Calculated properties

HSE06 gives the (S_O + C_O) complex in baddeleyite-type hafnium(IV) oxide (energetically preferred configuration in each charge state) (remark: not checked against measurements) a relaxation volume ΔV_rel of the 0 charge state of 6.9 Å³, a biaxial strain coefficient of the formation energy, (001) plane, tensile strain positive, charge state q = 0 of -228 meV/% and a slope of defect formation energy vs. axial tensile strain, uniaxial stress in the [100] direction, q = 0 of -18 meV/%.
DD-r2SCAN gives the (Liᵢ + Zn_Ga) complex in α-gallium mononitride (energetically preferred configuration in each charge state) (remark: not checked against measurements) a relaxation volume ΔV_rel of the 0 charge state of 5.6 Å³, a biaxial strain coefficient of the formation energy, (001) plane, tensile strain positive, charge state q = 0 of -120 meV/%, a rate of change of the formation energy with uniaxial-stress tensile strain along [100], q = 0, lowest value over orientations of -43 meV/% and a strain derivative of the defect formation energy for uniaxial stress along [100] (tensile strain positive), charge state 0, maximum over defect orientations of -34 meV/%.
r2SCAN gives the (Y_Al + Li_Al) complex in wurtzite aluminium nitride (energetically preferred configuration in each charge state) (remark: not checked against measurements) a defect relaxation volume in charge state -2 at E_F = E_VBM of 15.8 Å³, a relaxation volume in charge state -2 with the Fermi level at the conduction band minimum of 2.3 Å³, a gradient of formation energy against tensile biaxial strain, (001) plane, charge -2, p-type limit (E_F at VBM) of -659 meV/%, a strain derivative of the defect formation energy for uniaxial stress along [100] (tensile strain positive), charge state -2, E_F at the VBM, minimum over defect orientations of -244 meV/% and a max ∂E_form/∂ε for [100] uniaxial stress, tension positive, maximum taken over orientations, charge state q = -2, ε_F = VBM of -231 meV/%.
HSEsol predicts that La on Zr's site next to P on Si's site in ZrSiO4 in I41/amd (in its lowest form at each charge) (remark: not checked against measurements) has a defect relaxation volume in charge state -2 at E_F = E_VBM of 21.9 Å³, a relaxation volume in charge state -2 with the Fermi level at the conduction band minimum of 13.8 Å³, a gradient of formation energy against tensile biaxial strain, (001) plane, charge -2, p-type limit (E_F at VBM) of -346 meV/%, a strain derivative of the defect formation energy for uniaxial stress along [100] (tensile strain positive), charge state -2, E_F at the VBM, minimum over defect orientations of -165 meV/% and a max ∂E_form/∂ε for [100] uniaxial stress, tension positive, maximum taken over orientations, charge state q = -2, ε_F = VBM of -162 meV/%.
HSEsol predicts that the (Mg_Ga + Cl_O) complex in monoclinic gallium sesquioxide (energetically preferred configuration in each charge state) (remark: not checked against measurements) has a relaxation volume ΔV_rel of the 0 charge state of 11.6 Å³, a biaxial strain coefficient of the formation energy, (001) plane, tensile strain positive, charge state q = 0 of -147 meV/% and a slope of defect formation energy vs. axial tensile strain, uniaxial stress in the [100] direction, q = 0 of -28 meV/%.
HSE06 gives Pdᵢ in zircon-type hafnium(IV) silicate (lowest-energy structure on the migration pathway) (remark: not checked against measurements) a defect relaxation volume in charge state +2 at E_F = E_VBM of 11.6 Å³ and a relaxation volume in charge state +2 with the Fermi level at the conduction band minimum of 19.5 Å³.
HSE06 predicts that Al on Hf's site next to Ti on Hf's site in HfZrO4 in Pc (an ordered alloy, in its lowest form at each charge) (remark: the pair may not be bound; not checked against measurements) has a defect relaxation volume in charge state -3 at E_F = E_VBM of 3.0 Å³ and a relaxation volume in charge state -3 with the Fermi level at the conduction band minimum of -2.2 Å³.
HSE06 gives the (Si_Y + Hf_Y) complex in C-type yttrium sesquioxide (energetically preferred configuration in each charge state) (remark: not checked against measurements) a relaxation volume ΔV_rel of the 0 charge state of -9.6 Å³, a minimum dE_f/dε over defect orientations for biaxial tensile strain in the (001) plane, charge state 0 of 18 meV/%, a maximum dE_f/dε over defect orientations for biaxial tensile strain in the (001) plane, charge state 0 of 139 meV/%, a rate of change of the formation energy with uniaxial-stress tensile strain along [110], q = 0, lowest value over orientations of -46 meV/% and a strain derivative of the defect formation energy for uniaxial stress along [110] (tensile strain positive), charge state 0, maximum over defect orientations of 132 meV/%.
HSEsol gives the (Sn_Zn + Cu_Zn) complex in wurtzite zinc monoxide (energetically preferred configuration in each charge state) (remark: not checked against measurements) a defect relaxation volume in charge state +2 at E_F = E_VBM of 11.5 Å³, a relaxation volume in charge state +2 with the Fermi level at the conduction band minimum of 16.1 Å³, a gradient of formation energy against tensile biaxial strain, (001) plane, charge +2, p-type limit (E_F at VBM) of -147 meV/%, a strain derivative of the defect formation energy for uniaxial stress along [100] (tensile strain positive), charge state +2, E_F at the VBM, minimum over defect orientations of -48 meV/% and a max ∂E_form/∂ε for [100] uniaxial stress, tension positive, maximum taken over orientations, charge state q = +2, ε_F = VBM of -28 meV/%.
HSE06 gives Bi on Zn's site in ZnTe in F-43m (in its lowest form at each charge) (remark: not checked against measurements) a defect relaxation volume in charge state -1 at E_F = E_VBM of 29.9 Å³, a relaxation volume in charge state -1 with the Fermi level at the conduction band minimum of 12.4 Å³, a (dE_f/dε_∥)_min over orientations, (001) biaxial strain, tension positive, q = -1, E_F = E_VBM of -91 meV/%, a biaxial strain coefficient of the defect formation energy ((001) plane, tensile positive), highest value over all orientations, charge state -1, Fermi energy at the valence-band edge of -64 meV/%, a strain derivative of the defect formation energy for uniaxial stress along [110] (tensile strain positive), charge state -1, E_F at the VBM, minimum over defect orientations of -49 meV/% and a max ∂E_form/∂ε for [110] uniaxial stress, tension positive, maximum taken over orientations, charge state q = -1, ε_F = VBM of -29 meV/%.
DD-r2SCAN gives the (P_In + C_P) complex in ZB indium monophosphide (energetically preferred configuration in each charge state) a relaxation volume ΔV_rel of the 0 charge state of -35.6 Å³, a minimum dE_f/dε over defect orientations for biaxial tensile strain in the (001) plane, charge state 0 of 121 meV/%, a maximum dE_f/dε over defect orientations for biaxial tensile strain in the (001) plane, charge state 0 of 155 meV/%, a rate of change of the formation energy with uniaxial-stress tensile strain along [110], q = 0, lowest value over orientations of 40 meV/% and a strain derivative of the defect formation energy for uniaxial stress along [110] (tensile strain positive), charge state 0, maximum over defect orientations of 104 meV/%.
r2SCAN predicts that the (Ga_As + C_As) complex in zinc-blende gallium monoarsenide (energetically preferred configuration in each charge state) (remark: the spin is unsure) has a defect relaxation volume in charge state +1 at E_F = E_VBM of -19.9 Å³, a relaxation volume in charge state +1 with the Fermi level at the conduction band minimum of -2.2 Å³, a (dE_f/dε_∥)_min over orientations, (001) biaxial strain, tension positive, q = +1, E_F = E_VBM of 67 meV/%, a biaxial strain coefficient of the defect formation energy ((001) plane, tensile positive), highest value over all orientations, charge state +1, Fermi energy at the valence-band edge of 122 meV/%, a strain derivative of the defect formation energy for uniaxial stress along [110] (tensile strain positive), charge state +1, E_F at the VBM, minimum over defect orientations of -19 meV/% and a max ∂E_form/∂ε for [110] uniaxial stress, tension positive, maximum taken over orientations, charge state q = +1, ε_F = VBM of 84 meV/%.
HSE06 predicts that the (N_O + Hf_Al) complex in α-aluminum(III) oxide in R3̄c (energetically preferred configuration in each charge state) (remark: not checked against measurements) has a defect relaxation volume in charge state +1 at E_F = E_VBM of 12.3 Å³ and a relaxation volume in charge state +1 with the Fermi level at the conduction band minimum of 20.5 Å³.
HSE06 predicts that Nb on Zr's site next to Y on Zr's site in monoclinic ZrO2 in P21/c (in its lowest form at each charge) (remark: not checked against measurements) has a defect relaxation volume in charge state -1 at E_F = E_VBM of 4.0 Å³ and a relaxation volume in charge state -1 with the Fermi level at the conduction band minimum of 4.5 Å³.
HSE06 predicts that Bi_Sn in cassiterite (tin(IV) oxide) (energetically preferred configuration in each charge state) (remark: not checked against measurements) has a relaxation volume ΔV_rel of the 0 charge state of 9.0 Å³.
r2SCAN predicts that interstitial Ag in rhombohedral LaAlO3 in R-3c (in the lowest form on its migration path) (remark: rough, as the host's stress is far from linear; depends on the cell's size; not checked against measurements) has a defect relaxation volume in charge state +2 at E_F = E_VBM of 23.8 Å³ and a relaxation volume in charge state +2 with the Fermi level at the conduction band minimum of 21.9 Å³.